Calculated properties

According to r2SCAN+U, CoRhAsO6 [P-31c] (remark: without LO-TO splitting) has a highest Γ-point phonon frequency of 676 cm-1. According to r²SCAN, elpasolite-type Rb2NaAlF6 (remark: without LO-TO splitting) has a highest Γ-point phonon frequency of 560 cm-1. At the r²SCAN level, perovskite dysprosium orthogallate (remark: without LO-TO splitting) shows a highest Γ-point phonon frequency of 680 cm-1. At the r²SCAN level, CaPt(BO3)2 [R-3] (remark: without LO-TO splitting) shows a highest Γ-point phonon frequency of 1283 cm-1. According to r2SCAN+rVV10, MgBeTe2 [P-4m2] (remark: without LO-TO splitting) has a highest Γ-point phonon frequency of 456 cm-1. At the r²SCAN level, Sr6ScAl(BO3)6 [R-3] (remark: without LO-TO splitting) shows a highest Γ-point phonon frequency of 1338 cm-1. According to r²SCAN, MnIn2AlS6 [C2/c] (remark: without LO-TO splitting) has a highest Γ-point phonon frequency of 381 cm-1. According to r²SCAN, Lu3Y13O24 [P1] (remark: without LO-TO splitting) has a highest Γ-point phonon frequency of 600 cm-1.